{"formula": "thermal ALD of Rh on Rh(111) using sequential exposures to Rh(acac)(CO)2, NH3 and H2", "case": "doses: 10 Pa for 2 s then 100 Pa for 10 s then 100 Pa for 10 s, with 5 s purges, acac: acetylacetonate", "xc": "a mean-field microkinetic model on optB88-vdW//rev-vdW-DF2 (worse than guessing on published processes)", "remark": "this model missed its lab check; the model has no sink for the precursor's carbon, so any that stays limits growth; saturation is unsure, as dense layers rebuild the surface; no growth of Rh, with solid C favoured; that may be false, as this functional puts deposition too far uphill; not yet steady", "net growth per cycle (GPC) of Rh at 100 °C [atoms/nm²]": 0.11}
{"formula": "thermally activated ALD of RhSi on Si-terminated RhSi(011) (MnP-type cell with b < a < c) with Rh(C5H7O2)3 in the first half-cycle and Si3H8 in the second", "case": "doses: 10 Pa for 2 s then 100 Pa for 10 s, with 5 s purges, acac: acetylacetonate", "xc": "a mean-field microkinetic model on rev-vdW-DF2 (worse than guessing on published processes)", "remark": "this model missed its lab check; growth from the precursor alone may be false; the model has no sink for the precursor's carbon, so any that stays limits growth; no growth of RhSi, with solid C favoured; that may be false, as this functional puts deposition too far uphill", "net growth per cycle (GPC) of Rh at 100 °C [atoms/nm²]": 0.00, "net growth per cycle (GPC) of Si at 100 °C [atoms/nm²]": 0.00}